DFT results

Al3Ti in I4/mmm, randomly placed interstitial O atoms, D022 structure, 6.2 per 100 lattice sites, atoms at rest, averaged over directions
functional: PBEsol + Kubo-Greenwood
remark: not checked against measurements
residual resistivity ρ0: 99.0 μΩ cm
concentration-normalised residual resistivity of the defects: 16 μΩ cm per % of sites

a free-standing (111) film of 5 cation layers cut from monoclinic (P21/c) ZrO2, with 4 × (O added as a peroxide) on each face per 49 Å² cell
functional: one-shot HSE06 on r2SCAN+rVV10 orbitals and geometries
remark: not checked against measurements; the k-mesh can miss a band edge
electron affinity (EA) based on the bulk conduction band edge, averaged over the top and bottom surfaces: 3.82 eV